{"formula": "SnGeClF3", "sg": "P213, cubic", "xc": "r²SCAN+rVV10", "net moment [μB/atom]": 0.00}
{"formula": "La32CTe23", "sg": "I-4, tetragonal", "xc": "r²SCAN+rVV10", "net moment [μB/atom]": 0.00}
{"formula": "MoAs2Te2", "sg": "P3m1, trigonal", "xc": "optB86b-vdW", "net moment [μB/atom]": 0.00}
{"formula": "LaPd4B", "sg": "Pnma, orthorhombic", "xc": "DFT-r2SCAN", "net moment [μB/atom]": 0.00}
{"formula": "YNb3Se6", "sg": "P6322", "xc": "DFT-r2SCAN", "net moment [μB/atom]": 0.00}
{"formula": "Ni17Rh2O20", "sg": "P1, triclinic", "xc": "r²SCAN+U", "net moment [μB/atom]": 0.05}
{"formula": "Ag3VSe4", "sg": "P-43m, cubic", "xc": "r²SCAN+rVV10", "net moment [μB/atom]": 0.00}
{"formula": "ThPtGe", "sg": "P63/mmc, hexagonal", "xc": "DFT-r2SCAN", "net moment [μB/atom]": 0.00}
{"formula": "bowieite (Rh2S3)", "xc": "r²SCAN+rVV10", "net moment [μB/atom]": 0.00}
{"formula": "Cs2TlBiSe3", "sg": "P213, cubic", "xc": "r²SCAN+rVV10", "net moment [μB/atom]": 0.00}
{"formula": "CaAlSi2", "sg": "P-3m1, trigonal", "xc": "r²SCANh", "net moment [μB/atom]": 0.00}
{"formula": "Ti2FeRh", "sg": "Fm-3m, cubic", "xc": "DFT-r2SCAN", "net moment [μB/atom]": 0.21}
{"formula": "Hf7WC8", "sg": "Fm-3m, cubic", "xc": "DFT-r2SCAN", "net moment [μB/atom]": 0.00}
{"formula": "In2SiS3", "sg": "P-1, triclinic", "xc": "r²SCAN+rVV10", "net moment [μB/atom]": 0.00}
{"formula": "Na2HfO3", "sg": "C2/m, monoclinic", "xc": "DFT-r2SCAN", "net moment [μB/atom]": 0.00}
{"formula": "Tm2GeO5", "sg": "Pnma, orthorhombic", "xc": "DFT-r2SCAN", "remark": "4f moments left out", "net moment [μB/atom]": 0.00}